DFT results

Na3O(N3) (No. 166)
functional: HSE06
calculated band gap: 3.73 eV

Sr2P2Se6 (No. 14)
functional: HSE06
calculated band gap: 3.18 eV

double perovskite Ba2InTaO6
functional: DD-r2SCANH with spin-orbit coupling
calculated band gap: 6.79 eV

TlAuCl4 (No. 15)
functional: HSE06
calculated band gap: 2.46 eV

NaCaTaS4 (Pnma)
functional: HSE06
calculated band gap: 3.58 eV

Cs2Sb2B2O7 (P-3m1)
functional: HSE06
calculated band gap: 4.14 eV

CuGaSi2As4 (No. 112)
functional: HSE06
calculated band gap: 0.68 eV

Sr2SBr2 (No. 164)
functional: HSE06
calculated band gap: 4.53 eV